cleavage of the Si–H bond in the silicon cluster model Si(SiH<sub>3</sub>)<sub>3</sub>–H by HF in aqueous solution, 2 additional explicit water molecules, 1 M etchant, associative mechanism / ωB97M-V/SMD//B3LYP-D4 (remark: this method missed its lab check) / Δ‡G at 25 °C (greatest increase from the reactants or any preceding local minimum) 134.1 kJ/mol / common logarithm of the transition-state theory (TST) rate per bond per second in 1 molar etchant at 25 °C -10.7 / log_10 of the per-bond second-order Eyring rate constant (M⁻¹ s⁻¹) at 25 °C in the dilute limit -10.7
aqueous cleavage of the Si-O bond of Si(C(CH3)3)(CH3)2-OSiH3 (a cluster model of a silylated oxide or low-k film) by water (helped by H3PO4), adduct-free direct pathway, 1 M etchant, 3 added explicit waters / PBE0-D3(BJ)/SMD//B3LYP-D4 (remark: this method missed its lab check) / Δ‡G at 25 °C (greatest increase from the reactants or any preceding local minimum) 126.7 kJ/mol / common logarithm of the transition-state theory (TST) rate per bond per second in 1 molar etchant at 25 °C -9.4
breaking of the In-N bond in a cluster model of InN, InF<sub>2</sub>(H<sub>2</sub>O)-NHIn(OH)<sub>2</sub>(H<sub>2</sub>O), on reaction with HF<sub>2</sub>⁻ in the aqueous phase, 3 extra explicit H2O, [etchant] = 1 M, incoming ligand coordinates to the metal first / r²SCAN-D4/SMD//B3LYP-D4 (remark: this method missed its lab check; the metal has fewer neighbors than in many solids, so may react far more easily than its film; the metal may hold too few waters; ωB97M-V's barriers on metals are below measured ones; forms with a further bridge, which can be much lower, were left out) / maximum Gibbs energy rise from the reactants or any on- or off-path minimum to a later transition state at 25 °C 68.6 kJ/mol / common logarithm of the transition-state theory (TST) rate per bond per second in 1 molar etchant at 25 °C 0.8
aqueous H<sub>2</sub>O<sub>2</sub> oxidation, with HCl participating, of the Ge–Si bond in a cluster mimicking SiGe (Ge(OH)<sub>3</sub>-SiH<sub>3</sub>), nonconcerted oxidation, 3 additional explicit H₂O, 1 M preformed etchant complex / ωB97M-V/C-PCM//B3LYP-D4 (remark: this method missed its lab check; ωB97M-V's barriers for Ge and SiGe are far above those from measured etch rates) / maximum Gibbs energy rise from the reactants or any on- or off-path minimum to a later transition state at 25 °C 91.5 kJ/mol / common logarithm of the transition-state theory (TST) rate per bond per second with 1 molar pre-associated etchant at 25 °C -3.2
aqueous HfF<sub>3</sub>-OHf(OH)<sub>3</sub> + HF + H<sub>3</sub>O⁺ reaction (Hf–O cleavage, HfO<sub>2</sub> cluster model), etchant conc. 1 M, its parts pre-associated, 3 added explicit waters, alternate to the lowest path located, metal takes up the entering group first / r²SCAN-D4/SMD//B3LYP-D4 (remark: this method missed its lab check; a structure keeps a stray imaginary mode; the metal has fewer neighbors than in many solids, so may react far more easily than its film; the metal may hold too few waters; ωB97M-V's barriers on metals are below measured ones; forms with a further bridge, which can be much lower, were left out) / Δ‡G at 25 °C (greatest increase from the reactants or any preceding local minimum) 49.4 kJ/mol
the aqueous cleavage of the Si-O bond of Si(CH3)(OH)2-OSiH3 (a cluster model of a low-k organosilicate) by water, 1 further explicit water, in pure water, an alternative to the lowest path found, associative path / DLPNO-CCSD(T)/CBS//B3LYP-D4 plus ωB97M-V/SMD solvation (remark: this method missed its lab check) / Δ‡G at 25 °C (greatest increase from the reactants or any preceding local minimum) 137.9 kJ/mol
Ge–Si oxidation by H<sub>2</sub>O<sub>2</sub>(aq) in SiGe modeled as the GeH<sub>2</sub>(SiH<sub>3</sub>)-SiH<sub>3</sub> cluster, 1 further explicit water, etchant at 1 mol/L, an alternative to the lowest path found, one-step oxidation / ωB97M-V/C-PCM//B3LYP-D4 (remark: this method missed its lab check; ωB97M-V's barriers for Ge and SiGe are far above those from measured etch rates) / Δ‡G at 25 °C (greatest increase from the reactants or any preceding local minimum) 151.3 kJ/mol
aqueous cleavage of the Si-Si bond of SiH<sub>3</sub>-SiH<sub>3</sub> (a cluster model of silicon) by F⁻, 4 additional explicit water molecules, 1 M etchant, associative mechanism / DLPNO-CCSD(T)/CBS//B3LYP-D4 plus ωB97M-V/SMD solvation (remark: this method missed its lab check; rough, as its top isn't a saddle) / Δ‡G at 25 °C (greatest increase from the reactants or any preceding local minimum) 89.7 kJ/mol / common logarithm of the transition-state theory (TST) rate per bond per second in 1 molar etchant at 25 °C -2.9